Calculated properties

When Sb_Sn in SnGe11 (space group R3) (1 in 4) is calculated with r2SCAN+SOC, the electronic density of states near the Fermi level (within about 0.4 eV) is 0.162 states/eV per atom.

We ran DFT-PBEsol on Ti6C2N(100) (space group P4_2/mnm) (5.0 Å film) and found that its WF is 3.11 eV.

We ran PET-OMat-S (machine-learned potential) on Zr_Ba in rocksalt BaO (space group Fm-3m) (1 in 16) and found that its substitutional energy is -0.01 eV.

When neutral Fe_Al in Ru2FeAl (space group P4/mmm) (32-atom cell) is calculated with DFT-r2SCAN, the electronic density of states near the Fermi level (within about 0.4 eV) is 0.619 states/eV per atom, the degree of spin polarisation around EF is 27.42 %, the total magnetic moment per cell is 30.05 μ_B and the largest on-site spin moment is 3.244 μ_B.